Compound  Space group  Functional  Formation enthalpy [eV per atom]  lab value
ZnAlON  R3m  r²SCAN  -1.68  -
normal spinel Mg2TiO4  Fd-3m  r²SCAN+U+rVV10  -3.19  formation enthalpy -2164 kJ/mol (298 K)
triclinic IrSi₃As₃  P1  r²SCAN  -0.23  -
monoclinic Y₄GeSi₃O₁₄  Pm  r²SCAN  -3.32  -
ScMgB4  Pmma  r²SCAN  -0.55  -
BiSbAs2  Pm  r²SCAN+rVV10  -0.02  -
CaHf6TiCo6PtSb7As  R3m  r²SCAN  -0.79  -
Al4As2S3  Cmc21  r²SCAN+rVV10  -0.94  -
cubic LiCa₂Al  Fm3̄m  r²SCAN  -0.17  -
BaNi2P8  I4/mmm  r²SCAN  -0.36  -
rhombohedral ordered Sb₂Se₂.₅S₀.₅  R3̄m  r²SCAN+rVV10  -0.27  -
orthorhombic Cr₄SiB₄  Immm  r²SCAN  -0.37  -